PBEsol gives Mn1 Ni6 Sb1 [P-6m2, No. 187] (remark: not the ground state) a lattice parameter along the a axis of 5.102 Å and a unit cell dimension c of 4.131 Å.

r2SCAN gives Ir1 Mn1 Ni1 V1 [Pmmm, No. 47] (remark: doubtful) a lattice parameter along the a axis of 3.653 Å, a length of lattice vector b of 3.672 Å and a unit cell dimension c of 3.808 Å.